First-principles data

| compound | symmetry | method | computed E_gap [eV] |
|---|---|---|---|
| Al4Cr3 | I4/mmm, tetragonal | HSEsol | 0.0 |